Simulation summary

lanthanum titanium oxide (La₂Ti₃O₉) [C2/m, No. 12]; r²SCAN (remark: has imaginary modes); most negative vibrational frequency of the lattice: -122 cm^-1; maximum phonon frequency: 893 cm^-1; highest long-wavelength LO phonon frequency ωLO: 890 cm^-1
H₄N₂Sr [I4₁/amd, No. 141]; r²SCAN (remark: has imaginary modes); most negative vibrational frequency of the lattice: -73 cm^-1; maximum phonon frequency: 3466 cm^-1
AuRb₂S₄Sb [Pbcm, No. 57]; r2SCAN+rVV10 (remark: has imaginary modes); most negative vibrational frequency of the lattice: -11 cm^-1; maximum phonon frequency: 425 cm^-1; highest long-wavelength LO phonon frequency ωLO: 425 cm^-1
barium silver scandium fluoride (BaAgScF₆) [P-31c, No. 163]; r²SCAN (remark: has imaginary modes); most negative vibrational frequency of the lattice: -29 cm^-1; maximum phonon frequency: 537 cm^-1; highest long-wavelength LO phonon frequency ωLO: 537 cm^-1
B₂KO₆Ta [Pmn2₁, No. 31]; r²SCAN (remark: has imaginary modes); most negative vibrational frequency of the lattice: -48 cm^-1; maximum phonon frequency: 1537 cm^-1; highest long-wavelength LO phonon frequency ωLO: 1537 cm^-1
potassium lead chloride (K₃Pb₂Cl₈) [P-1, No. 2]; r2SCAN+rVV10 (remark: has imaginary modes); most negative vibrational frequency of the lattice: -18 cm^-1
calcium nickel oxide (CaNi₇O₁₂) [Im-3, No. 204]; r2SCAN+U (remark: has imaginary modes); most negative vibrational frequency of the lattice: -90 cm^-1
Bi2In2Se5 [P-3m1]; r2SCAN+rVV10 (remark: has imaginary modes); most negative vibrational frequency of the lattice: -37 cm^-1